First-principles data

TlHgRbCl6 in P312, #149 by PBEsol (remark: doubtful) => direction-averaged hole mass mh (harmonic mean) 3.966 m0
Al3Ga3As4Sb2 in Pmm2, #25, neutral interstitial gallium (Ga_i), pure-element reservoirs, 24-atom supercell by PBEsol => E_form 1.84 eV
LaAu2Zn2 in I4/mmm, (100) surface, 8.2 Å film by r2SCAN => density of states N(E) averaged over approximately EF ± 0.2 eV 0.549 states/eV per atom
Al4GaAs4Sb in I-4m2, #119, (100) surface, film thickness 6.1 Å by SCAN+rVV10 => EA 5.00 eV